{"formula": "CO adsorbed on Sc/Si-terminated ScSi(010) (axes c < a < b)", "xc": "rev-vdW-DF2", "remark": "the program warned about an electronic state", "smallest bond length between C of the adsorbate and Sc of the surface [Å]": 2.16, "smallest bond length between O of the adsorbate and Sc of the surface [Å]": 2.16, "intra-adsorbate C–O bond length [Å]": 1.24}